First-principles data

| compound | system | functional | remark | initial-state contribution to the O 1s binding energy shift from the average over O atoms in the defect-free film [eV] | O 1s binding energy shift without final-state effects, relative to the same atom in the absence of the defect [eV] |
|---|---|---|---|---|---|
| amorphous InGaZnO4 of low density (5.24 g/cm³) | O atom (bonded to 1 Ga and 2 Zn; 2.54 Å from the defect) at an O vacancy (charge 0; the missing O was bonded to 2 Ga and 1 Zn; nearest metals Ga at 1.4 Å, Ga at 1.6 Å, Zn at 2.2 Å, Ga at 3.3 Å and In at 3.3 Å) | r²SCAN | not checked against measurements; a learned potential made the glass; with the core hole its sign may differ | -0.06 | 0.14 |
| am-In₂O₃ | O atom (bonded to 3 In; 3.08 Å from the defect) at an O vacancy (charge +2; the missing O was bonded to 4 In; nearest metals In at 2.2 Å, In at 2.4 Å, In at 2.4 Å, In at 2.7 Å and In at 4.0 Å) | r²SCAN | not checked against measurements; a learned potential made the glass; without the cell's charged background, about 0.2 eV higher per unit of positive charge; with the core hole its sign may differ | -0.31 | 0.26 |
| amorphous In-Zn-O with In:Zn = 1:1 | O atom (bonded to 3 In and 1 Zn; 3.42 Å from the defect) at an O vacancy (charge +2; the missing O was bonded to 4 In; nearest metals In at 2.1 Å, In at 2.3 Å, In at 2.3 Å, In at 2.6 Å and Zn at 3.0 Å) | r²SCAN | not checked against measurements; a learned potential made the glass; without the cell's charged background, about 0.2 eV higher per unit of positive charge; with the core hole its sign may differ | -0.02 | 0.05 |